r2SCAN run on TiNbAl6 in Cmmm finished: formation energy = -0.5 eV/atom
MACE-MPA-0 (machine-learned potential) run on Cu₂In in #12 (remark: doubtful: it relaxed to a cell whose proportions differ from the given one's by over 8%) finished: formation energy = 0.1 eV/atom [experiment: Cu2In (η, P63/mmc): formation enthalpy -24 kJ/mol, or -0.0829 eV/atom]
PET-OMAD-S (machine-learned potential) run on SbAs in C2/c (remark: doubtful: it includes the strain energy of another functional's geometry) finished: formation energy = 0.0 eV/atom
r2SCAN run on Sn2AsP in Amm2 finished: formation energy = 0.0 eV/atom
MACE-MPA-0 (machine-learned potential) run on Ti₆PtIn in #200 finished: formation energy = -0.4 eV/atom
LDA run on Lu2CoGa8 in P4/mmm (remark: doubtful: it includes the strain energy of another functional's geometry) finished: formation energy = -0.5 eV/atom
BEEF-vdW run on Ni2InSn3 in Pn-3m (remark: doubtful: it includes the strain energy of another functional's geometry) finished: formation energy = -0.1 eV/atom
r2SCAN+rVV10 run on BaCdAsF in #129 (remark: doubtful: it includes the strain energy of another functional's geometry) finished: formation energy = -2.1 eV/atom